Simulation summary

Q: What does r²SCAN+rVV10 give for C8H6AgN3 (space group P21/c)?
A: The Bader partial charge averaged over Ag sites is 0.58 e, the Bader partial charge averaged over C sites is 0.36 e, the Bader partial charge averaged over N sites is -1.29 e and the Bader partial charge averaged over H sites is 0.06 e.